PBEsol run on Na2ZnOTe (P4/mmm) finished: C44 = 42.95 GPa, Poisson's ratio from the Hill-averaged bulk and shear moduli = 0.263, longitudinal wave velocity of the polycrystalline aggregate = 4.175 km s⁻¹, S-wave velocity of the polycrystalline material = 2.368 km s⁻¹, Debye temperature (elastic) = 299.3 K
PET-OMat-S (machine-learned potential) run on Li2CoSnS4 (#121) finished: C44 = 24.09 GPa, Poisson's ratio from the Hill-averaged bulk and shear moduli = 0.305, longitudinal wave velocity of the polycrystalline aggregate = 4.804 km s⁻¹, S-wave velocity of the polycrystalline material = 2.546 km s⁻¹, Debye temperature (elastic) = 307.1 K